formula, space group, case, functional, remark, result
SiGe3O8, No. 71, "-3% biaxial strain in the (001) plane, other dimensions held", rigid-ion Morse (force field), -, strain-induced change in total energy 42.14 meV atom⁻¹; average in-plane stress (tensile positive) -26.54 GPa
CuAlCr4S8 (copper aluminum chromium sulfide), No. 216, -, CHGNet 0.3.0 (machine-learned potential), without LO-TO splitting, highest-frequency Γ mode without LO–TO splitting 320 cm^-1